Calculated properties

1. a free-standing (110) film of 8 cation layers cut from tetragonal (P42/nmc) HfO2, indexed on a 3.6 × 3.6 × 5.2 Å cell, with 2 H2O taken up on each face per 26 Å² cell: r²SCAN on r²SCAN+rVV10 geometries (remark: not checked against measurements) energy of the crystal that it was cut from relative to the bulk monoclinic (P21/c) phase 147.5 meV per cation
2. free-standing ZrO2(111) (cubic P-43m parent phase, thickness of 5 cation layers), with 1 HF taken up on each face per 45 Å² cell: LDA on r²SCAN+rVV10 geometries (remark: not checked against measurements) energy of the crystal that it was cut from relative to the bulk monoclinic (P21/c) phase 65.1 meV per cation